Cu2FeGeSe4 in I-42m
functional: r2SCAN meta-GGA
Curie-Weiss temperature θCW: -118 K